- ZnHfO3 (R3c): SevenNet-l3i5 (machine-learned potential) G_Hill 72.46 GPa, Young's modulus (Voigt–Reuss–Hill average) 186.6 GPa, elastic stiffness constant C11 267.5 GPa, elastic stiffness constant C12 111.5 GPa, elastic stiffness constant C13 92.78 GPa, elastic stiffness constant C33 205.1 GPa
- ordered Sn0.25Ge0.375Si0.375 (Cm): PET-MAD-S 1.6 (machine-learned potential) G_Hill 36.99 GPa, Young's modulus (Voigt–Reuss–Hill average) 92.81 GPa
- LiNO3 (R-3c): SevenNet-0 (machine-learned potential) G_Hill 21.89 GPa, Young's modulus (Voigt–Reuss–Hill average) 55.42 GPa, Poisson's ratio (Voigt–Reuss–Hill average) 0.266, longitudinal sound speed in the polycrystalline material 5.495 km s⁻¹, vt (polycrystal) 3.102 km s⁻¹, θD from elastic constants 475.7 K
- Al2NP (P3m1): DFT (PBE) G_Hill 58.15 GPa, Young's modulus (Voigt–Reuss–Hill average) 148.6 GPa, elastic stiffness constant C11 182.5 GPa, elastic stiffness constant C12 73.22 GPa, elastic stiffness constant C13 61.85 GPa, elastic stiffness constant C33 247.7 GPa
- indium(III) nitride (F-43m): PET-OMat-S+D3(BJ) (machine-learned potential) G_Hill 54.54 GPa, Young's modulus (Voigt–Reuss–Hill average) 143.0 GPa, elastic stiffness constant C11 167.3 GPa, elastic stiffness constant C12 105.7 GPa, elastic stiffness constant C44 79.90 GPa, Poisson's ratio (Voigt–Reuss–Hill average) 0.311
- BeVN2 (P6_3/mmc): MACE-MPA-0 (machine-learned potential) G_Hill 91.84 GPa, Young's modulus (Voigt–Reuss–Hill average) 245.3 GPa, elastic stiffness constant C11 428.6 GPa, elastic stiffness constant C12 290.7 GPa, elastic stiffness constant C13 77.73 GPa, elastic stiffness constant C33 501.5 GPa
- Th2SbO2I (P4mm): r2SCAN meta-GGA (remark: doubtful: it relaxed to a cell whose proportions differ from the given one's by over 8%) G_Hill 27.30 GPa, Young's modulus (Voigt–Reuss–Hill average) 61.72 GPa, elastic stiffness constant C11 141.2 GPa, elastic stiffness constant C12 18.14 GPa, elastic stiffness constant C13 12.06 GPa
- MgIn2N2F2 (F-43m): SevenNet-0 (machine-learned potential) G_Hill 24.25 GPa, Young's modulus (Voigt–Reuss–Hill average) 65.97 GPa, elastic stiffness constant C11 99.44 GPa, elastic stiffness constant C12 68.42 GPa, elastic stiffness constant C44 32.72 GPa, Poisson's ratio (Voigt–Reuss–Hill average) 0.360
- SnGeSeTe (P4/mmm): PET-MAD-S 1.6 (machine-learned potential) G_Hill 28.51 GPa, Young's modulus (Voigt–Reuss–Hill average) 71.06 GPa, elastic stiffness constant C11 85.84 GPa, elastic stiffness constant C12 48.19 GPa, elastic stiffness constant C13 9.50 GPa, elastic stiffness constant C33 114.1 GPa
- W6PtAl (Pm-3): EAM (force field) G_Hill 126.1 GPa, Young's modulus (Voigt–Reuss–Hill average) 329.2 GPa, elastic stiffness constant C11 510.4 GPa, elastic stiffness constant C12 167.8 GPa, elastic stiffness constant C44 102.5 GPa
- ordered GeS0.5Se0.5 (R-3m): DFT (PBEsol) G_Hill 51.34 GPa, Young's modulus (Voigt–Reuss–Hill average) 123.5 GPa, elastic stiffness constant C11 133.8 GPa, elastic stiffness constant C12 28.52 GPa, elastic stiffness constant C13 46.19 GPa, elastic stiffness constant C33 113.2 GPa
- Zr3VCN3 (Amm2): MACE-MPA-0 (machine-learned potential) G_Hill 120.7 GPa, Young's modulus (Voigt–Reuss–Hill average) 307.6 GPa, Poisson's ratio (Voigt–Reuss–Hill average) 0.274, longitudinal sound speed in the polycrystalline material 7.551 km s⁻¹, vt (polycrystal) 4.213 km s⁻¹, θD from elastic constants 617.7 K